According to PET-MAD-S 1.6 (machine-learned potential), PdPtSi2 (#11) (1/1 superlattice) has an atomic volume of 15.0 A^3/atom.